Calculations on the band of the Mg-O stretch of OH2 bonded to Mg (one mode per cell) at the reacting site before the step Mg-O-H* + Hf(NMe2)4 → Mg-O-Hf(NMe2)3* + HNMe2 (earlier: MgCp2 binds at O-H and loses Cp as CpH, then H2O replaces the grafted group's Cp with OH, releasing CpH) on alpha-cristobalite SiO<sub>2</sub> (101) surface carrying 4.9 × 10¹⁴ single silanols/cm² (simulation cell of 1.6 nm²) with r2SCAN+rVV10 (remark: not checked against measurements; other bonds also changed, which the equation doesn't show; less sure, as it couples to atoms that were held) yield an infrared intensity (per cell, field normal to the surface) of 29 km/mol.